DFT results

Crystal  System  Method  Remark  Result
Cu2O(100) with 5.6 bridging OH/nm² (model of native copper oxide)  bis(acetylacetonato)dioxomolybdenum adsorbed, A = 1.43 nm² per cell  transition-state theory on r2SCAN+rVV10  not checked against measurements; crowded by its periodic images  Ea(molecular desorption, 250 °C) in the Arrhenius rate law 1.61 eV; log10 of the frequency factor for molecular desorption in s⁻¹ at 250 °C 20.7; log10 of the rate constant for non-dissociative desorption in s⁻¹ at 150 °C 1.5; log10 of the rate constant for non-dissociative desorption in s⁻¹ at 250 °C 5.2; log10 of the rate constant for non-dissociative desorption in s⁻¹ at 350 °C 7.7; log10 of the rate constant for non-dissociative desorption in s⁻¹ at 450 °C 9.4
bare Mo(110) surface  MoO2Cl2 adsorbed on a full inhibitor layer of pinacolborane (bound by HBpin → BC6H12O2* + ½ H2; 2.6 per nm²), less one molecule per cell,, A = 1.54 nm² per cell  transition-state theory on r2SCAN+rVV10  not checked against measurements; with estimated vibrations  Ea(molecular desorption, 400 °C) in the Arrhenius rate law 5.57 eV; log10 of the frequency factor for molecular desorption in s⁻¹ at 400 °C 18.2; log10 of the rate constant for non-dissociative desorption in s⁻¹ at 250 °C -35.5; log10 of the rate constant for non-dissociative desorption in s⁻¹ at 400 °C -23.5; log10 of the rate constant for non-dissociative desorption in s⁻¹ at 550 °C -15.9
amorphous HfO2 surface with an OH density of 6.7 nm⁻²  (cyclopentadienyl)tris(dimethylamido)zirconium adsorbed on a full inhibitor layer of butanethiol (bound by BuSH + OH* → C4H9S* + H2O; 3.3 per nm²), less one molecule per cell,, A = 1.19 nm² per cell  transition-state theory on optB88-vdW//r2SCAN+rVV10  not checked against measurements; one patch of a glass that a learned potential made; with estimated vibrations  Ea(molecular desorption, 250 °C) in the Arrhenius rate law 1.17 eV; log10 of the rate constant for non-dissociative desorption in s⁻¹ at 150 °C 5.1; log10 of the rate constant for non-dissociative desorption in s⁻¹ at 250 °C 7.8; log10 of the rate constant for non-dissociative desorption in s⁻¹ at 350 °C 9.6
bare Ru(0001) surface  bis(cyclopentadienyl)dimethylhafnium adsorbed on a full inhibitor layer of 3-hexyne (bound by hexyne → C6H9* + ½ H2; 3.2 per nm²), A = 1.57 nm² per cell  transition-state theory on r2SCAN+rVV10  not checked against measurements; with estimated vibrations  Ea(molecular desorption, 250 °C) in the Arrhenius rate law 0.57 eV; log10 of the frequency factor for molecular desorption in s⁻¹ at 250 °C 17.8; log10 of the rate constant for non-dissociative desorption in s⁻¹ at 150 °C 11.0; log10 of the rate constant for non-dissociative desorption in s⁻¹ at 250 °C 12.3
OH-terminated a-MoO3 (4.1 OH/nm²) as a model for molybdenum native oxide  dicarbonyl(methylcyclopentadienyl)(nitrosyl)molybdenum adsorbed, A = 1.46 nm² per cell  transition-state theory on optB88-vdW//r2SCAN+rVV10  not checked against measurements; one patch of a glass that a learned potential made  Ea(molecular desorption, 250 °C) in the Arrhenius rate law 1.17 eV; log10 of the rate constant for non-dissociative desorption in s⁻¹ at 150 °C 4.5; log10 of the rate constant for non-dissociative desorption in s⁻¹ at 250 °C 7.2; log10 of the rate constant for non-dissociative desorption in s⁻¹ at 350 °C 9.0; log10 of the rate constant for non-dissociative desorption in s⁻¹ at 450 °C 10.2
amorphous Al2O3 surface with an OH density of 7.2 nm⁻²  Mo(CO)6 adsorbed on a full inhibitor layer of trimethoxy(phenyl)silane (bound by SiPh(OMe)3 + H* → SiC8H11O2* + CH4O; 1.8 per nm²), A = 1.11 nm² per cell  transition-state theory on ωB97M-V//r2SCAN+rVV10  not checked against measurements; one patch of a glass that a learned potential made; the slab has a lower form; with estimated vibrations  Ea(molecular desorption, 250 °C) in the Arrhenius rate law 0.61 eV; log10 of the rate constant for non-dissociative desorption in s⁻¹ at 150 °C 9.2; log10 of the rate constant for non-dissociative desorption in s⁻¹ at 250 °C 10.6; log10 of the rate constant for non-dissociative desorption in s⁻¹ at 350 °C 11.5
bare Cu(111)  (1-ethyl-1,4-cyclohexadiene)(ethylbenzene)ruthenium adsorbed, 1.48 nm² cell  transition-state theory on r2SCAN+rVV10  -  Ea(molecular desorption, 250 °C) in the Arrhenius rate law 1.24 eV; log10 of the frequency factor for molecular desorption in s⁻¹ at 250 °C 17.7; log10 of the rate constant for non-dissociative desorption in s⁻¹ at 150 °C 2.9; log10 of the rate constant for non-dissociative desorption in s⁻¹ at 250 °C 5.8; log10 of the rate constant for non-dissociative desorption in s⁻¹ at 350 °C 7.7; log10 of the rate constant for non-dissociative desorption in s⁻¹ at 450 °C 9.0
bare W(110) surface  MoF6 adsorbed on a full inhibitor layer of ethanol (bound by EtOH → C2H5O* + ½ H2; 6.7 per nm²), less one molecule per cell,, A = 1.48 nm² per cell  transition-state theory on rev-vdW-DF2//r2SCAN+rVV10  not checked against measurements; each molecule is taken to wait as the bound ion; the adsorbed precursor is ionized, so this holds only at about one per cell; the reference layer relaxed to a lower form; with estimated vibrations  Ea(molecular desorption, 400 °C) in the Arrhenius rate law 1.44 eV; log10 of the rate constant for non-dissociative desorption in s⁻¹ at 250 °C 1.4; log10 of the rate constant for non-dissociative desorption in s⁻¹ at 400 °C 4.5; log10 of the rate constant for non-dissociative desorption in s⁻¹ at 550 °C 6.5
θ-TaN(0001) (full NH layer at the lattice positions of the next N)  MoCl5 adsorbed, A = 0.89 nm² per cell  transition-state theory on rev-vdW-DF2//r2SCAN+rVV10  not checked against measurements; crowded by its periodic images; includes a change of the surface's moments; its electronic state is in doubt; the adsorbed molecule is an ion  Ea(molecular desorption, 250 °C) in the Arrhenius rate law 1.37 eV; log10 of the rate constant for non-dissociative desorption in s⁻¹ at 150 °C 0.5; log10 of the rate constant for non-dissociative desorption in s⁻¹ at 250 °C 3.7; log10 of the rate constant for non-dissociative desorption in s⁻¹ at 350 °C 5.8; log10 of the rate constant for non-dissociative desorption in s⁻¹ at 450 °C 7.3
clean TiN(100) surface  RuO4 adsorbed on a full inhibitor layer of butanoic acid (bound by nPrCOOH → C4H7O2* + ½ H2; 5.6 per nm²), A = 1.78 nm² per cell  transition-state theory on optB88-vdW//r2SCAN+rVV10  not checked against measurements; each molecule is taken to wait as the bound ion; the adsorbed precursor is ionized, so this holds only at about one per cell; with estimated vibrations  Ea(molecular desorption, 250 °C) in the Arrhenius rate law 1.10 eV; log10 of the rate constant for non-dissociative desorption in s⁻¹ at 150 °C 2.3; log10 of the rate constant for non-dissociative desorption in s⁻¹ at 250 °C 4.8; log10 of the rate constant for non-dissociative desorption in s⁻¹ at 350 °C 6.5
Si(100)-(2×1):NH2,H (one pair per dimer, NH2 confined to one side of the dimer row)  MoO2Cl2 adsorbed, A = 1.18 nm² per cell  transition-state theory on optB88-vdW//r2SCAN+rVV10  not checked against measurements  Ea(molecular desorption, 250 °C) in the Arrhenius rate law 1.08 eV; log10 of the rate constant for non-dissociative desorption in s⁻¹ at 150 °C 5.9; log10 of the rate constant for non-dissociative desorption in s⁻¹ at 250 °C 8.4; log10 of the rate constant for non-dissociative desorption in s⁻¹ at 350 °C 10.1; log10 of the rate constant for non-dissociative desorption in s⁻¹ at 450 °C 11.3
bare Co(0001) surface  MoCl5 adsorbed on a full inhibitor layer of butanal (bound by butanal → C4H7O* + ½ H2; 6.1 per nm²), less one molecule per cell,, A = 1.47 nm² per cell  transition-state theory on r2SCAN+rVV10  not checked against measurements; it binds more strongly between the inhibitors; the adsorbed precursor is ionized, so this holds only at about one per cell; the inhibitors move aside, over an unknown barrier; the reference layer relaxed to a lower form; with estimated vibrations  Ea(molecular desorption, 400 °C) in the Arrhenius rate law 1.20 eV; log10 of the frequency factor for molecular desorption in s⁻¹ at 400 °C 16.8; log10 of the rate constant for non-dissociative desorption in s⁻¹ at 250 °C 5.3; log10 of the rate constant for non-dissociative desorption in s⁻¹ at 400 °C 7.9; log10 of the rate constant for non-dissociative desorption in s⁻¹ at 550 °C 9.5
α-cristobalite SiO2(101) at a coverage of 4.9 Cl nm⁻²  bis(cyclopentadienyl)ruthenium adsorbed, A = 1.63 nm² per cell  transition-state theory on ωB97M-V//r2SCAN+rVV10  not checked against measurements  Ea(molecular desorption, 250 °C) in the Arrhenius rate law 0.46 eV; log10 of the rate constant for non-dissociative desorption in s⁻¹ at 150 °C 10.7; log10 of the rate constant for non-dissociative desorption in s⁻¹ at 250 °C 11.8; log10 of the rate constant for non-dissociative desorption in s⁻¹ at 350 °C 12.5; log10 of the rate constant for non-dissociative desorption in s⁻¹ at 450 °C 13.0
bare Pt(111) surface  tetrakis(dimethylamido)hafnium adsorbed on a full inhibitor layer of butanal (bound by butanal → C4H7O* + ½ H2; 5.4 per nm²), less one molecule per cell,, A = 1.67 nm² per cell  transition-state theory on r2SCAN+rVV10  not checked against measurements; the reference layer relaxed to a lower form; with estimated vibrations  Ea(molecular desorption, 250 °C) in the Arrhenius rate law 0.68 eV; log10 of the frequency factor for molecular desorption in s⁻¹ at 250 °C 19.1; log10 of the rate constant for non-dissociative desorption in s⁻¹ at 150 °C 11.0; log10 of the rate constant for non-dissociative desorption in s⁻¹ at 250 °C 12.5
bare CoSi2(111), ending in a Si-Co-Si trilayer  MoF6 adsorbed, 1.10 nm² cell  transition-state theory on optB88-vdW//r2SCAN+rVV10  not checked against measurements; includes a rearrangement of the surface; the adsorbed molecule has a nearly broken bond  Ea(molecular desorption, 250 °C) in the Arrhenius rate law 1.49 eV; log10 of the rate constant for non-dissociative desorption in s⁻¹ at 150 °C -1.6; log10 of the rate constant for non-dissociative desorption in s⁻¹ at 250 °C 1.8; log10 of the rate constant for non-dissociative desorption in s⁻¹ at 350 °C 4.1; log10 of the rate constant for non-dissociative desorption in s⁻¹ at 450 °C 5.8
(0001) surface of wurtzite CoO bearing 5.7 bridging OH groups per square nanometre, representing cobalt native oxide  bis(acetylacetonato)dicarbonylruthenium adsorbed, A = 1.40 nm² per cell  transition-state theory on r2SCAN+rVV10  not checked against measurements; a lower, reacted state exists  Ea(molecular desorption, 250 °C) in the Arrhenius rate law 0.96 eV; log10 of the frequency factor for molecular desorption in s⁻¹ at 250 °C 18.8; log10 of the rate constant for non-dissociative desorption in s⁻¹ at 150 °C 7.4; log10 of the rate constant for non-dissociative desorption in s⁻¹ at 250 °C 9.6; log10 of the rate constant for non-dissociative desorption in s⁻¹ at 350 °C 11.0; log10 of the rate constant for non-dissociative desorption in s⁻¹ at 450 °C 12.1
hydroxylated monoclinic ZrO2 (-111) surface with a bridging OH density of 4.5 nm⁻²  bis(acetylacetonato)dicarbonylruthenium adsorbed, A = 1.33 nm² per cell  transition-state theory on r2SCAN+rVV10  not checked against measurements; crowded by its periodic images; includes a rearrangement of the surface; the adsorbed molecule has a nearly broken bond  Ea(molecular desorption, 250 °C) in the Arrhenius rate law 2.03 eV; log10 of the frequency factor for molecular desorption in s⁻¹ at 250 °C 21.4; log10 of the rate constant for non-dissociative desorption in s⁻¹ at 150 °C -2.7; log10 of the rate constant for non-dissociative desorption in s⁻¹ at 250 °C 1.9; log10 of the rate constant for non-dissociative desorption in s⁻¹ at 350 °C 5.0; log10 of the rate constant for non-dissociative desorption in s⁻¹ at 450 °C 7.3
model native oxide of W: a-WO3, 4.1 OH nm⁻²  bis(ethylbenzene)molybdenum adsorbed, A = 1.46 nm² per cell  transition-state theory on r2SCAN+rVV10  not checked against measurements; an electron probably moves on adsorption; one patch of a glass that a learned potential made; the adsorbed molecule is an ion  Ea(molecular desorption, 250 °C) in the Arrhenius rate law 1.60 eV; log10 of the frequency factor for molecular desorption in s⁻¹ at 250 °C 18.3; log10 of the rate constant for non-dissociative desorption in s⁻¹ at 150 °C -0.8; log10 of the rate constant for non-dissociative desorption in s⁻¹ at 250 °C 2.9; log10 of the rate constant for non-dissociative desorption in s⁻¹ at 350 °C 5.3; log10 of the rate constant for non-dissociative desorption in s⁻¹ at 450 °C 7.1